Simulation summary

PBE0 run on defect chalcopyrite HgAl2Se4 (I-4), at 2 GPa finished: calculated band gap = 3.2 eV
r2SCAN meta-GGA run on NbMo2 (Fmmm) finished: calculated band gap = 0.0 eV
GFN1-xTB (tight binding) run on ordered AlP0.5As0.5 (Pmn2_1) (remark: without LO-TO splitting) finished: maximum zone-center phonon frequency (no LO-TO splitting) = 406 cm-1
GFN1-xTB (tight binding) run on In3GaN3As (P3m1), biaxially strained by +2% in the (11-20) plane, cell otherwise fixed finished: elastic strain energy = 7.328 meV per atom, mean in-plane stress σ_∥ (positive = tensile) = 3.099 GPa